compound & theory & remark & thermochemical threshold at 0 K [eV] \\
\hline
the gas-phase dissociative electron attachment e⁻ + FeF2(CO) → FeF(CO)⁻ + F & PBE0-D3(BJ)//ωB97X-D3(BJ) & not checked against measurements & 3.47 \\